DFT results

| compound | space group | system | functional | theoretical band gap [eV] | measured |
|---|---|---|---|---|---|
| rhombohedral SnPd5 | R32 | - | r²SCAN | 0.00 | - |
| hexagonal Rh3Ti | P63/mmc | - | r²SCAN | 0.00 | Rh3Ti (Pm-3m): band gap = 0 eV (a metal, no gap) |
| cubic ordered Nb3Te0.5S0.5 | Pm-3 | - | AM05 | 0.00 | - |
| triclinic ordered AlTeCl0.5I0.5 | P1 | - | DD-PBE0 | 3.23 | - |
| AlMn2O6 | - | (10-10) surface slab, ≈8-Å-thick layer, indices in the ordered crystal's lattice basis | LDA | 0.00 | - |
| orthorhombic CdNaAs | Pnma | - | HSE06 | 0.26 | - |
| Li2MgZnN2 | R3m | (11-20) surface, 3.5 Å film | HSE06 | 1.66 | - |
| Au4Fe | - | (101) surface slab, around 8 Å thick, {551} surface in the parent cubic setting, substitutional Cu on the outermost Au sites | HSE06 | 0.00 | - |
| Cu2ZrSSeTe | C2/m | (001) surface, 7.0 Å film | HSE06 | 1.01 | - |
| tetragonal CuIrTi4 (110) surface | P4/mmm | slab thickness = 8.5 Å | r2SCAN+SOC | 0.00 | - |
| monoclinic ordered Rb1.5K0.5ZnPb | Pm | - | HSE06 | 0.39 | - |
| Nb3W4Mo | P4mm | (110) surface, 6.7 Å film | HSE06 | 0.00 | - |
| orthorhombic ordered Cd0.25Hg0.75S0.5Se0.25Te0.25 | Amm2 | - | rVV10 | 0.00 | - |
| monoclinic ordered Al1.5Ga2.5C3 | Pm | - | r2SCAN0 | 2.39 | - |
| monoclinic InHg2AgS4 (010) surface | Cm | slab thickness = 8.2 Å | HSEsol | 2.09 | - |
| cubic BiRhS | P213 | - | PBE0 | 1.60 | - |